Experiment gives SiC (3C, F-43m) at ambient pressure a smallest direct gap of 6.0 eV (298 K). When 10H-carborundum (space group P3m1, no. 156) (under 4 GPa) is calculated with HSE, the calculated smallest direct gap is 4.162 eV.